We ran vdW-DF2 on Al(OMe)3 adsorbed on bare Cu(111) (coverage 1.14 per nm², intact) and found that its shortest bond from adsorbate Al to surface Cu is 2.59 Å.